Computed values

Compound, Symmetry, Case, Functional, Remark, Result
C2NZr6, "P-31m, No. 162", "Ti_Zr defect, 1 in 18", HSE06, "doubtful: the cells may differ in a second way, such as a distortion that only some of them made, so their differences needn't come from the stated change", N(E) within ~0.4 eV of EF 0.514 states/eV per atom
Cr2FeGaN, "P4/mmm, No. 123", "Cr_Fe^0 defect, 30-atom cell, from the pure elements", r²SCAN+rVV10, "doubtful: the cells may differ in a second way, such as a distortion that only some of them made, so their differences needn't come from the stated change", defect formation enthalpy ΔHf -0.21 eV